{"compound": "amorphous SiO2 with 4.1 OH per nm²", "system": "reaction O-[C3H9Si]* + Mo(NtBu)2(NMe2)2 → O-Mo(NtBu)2(NMe2)* + [C3H9Si]NMe2 (Mo(NtBu)2(NMe2)2 = bis(tert-butylimido)bis(dimethylamido)molybdenum) at a full inhibitor layer of (dimethylamino)trimethylsilane (bound by SiMe3(NMe2) + H* → SiC3H9* + C2H7N; 2.8 per nm²), less one molecule per cell,, 1.45 nm² cell, gas at 10 Pa", "method": "transition-state theory on optB88-vdW//r2SCAN+rVV10", "remark": "not checked against measurements; an unconfirmed saddle; one patch of a glass that a learned potential made; the slab has a lower form; with estimated vibrations", "log10 of the rate constant of the reaction from the adsorbed state in s⁻¹ (250 °C)": -10.7}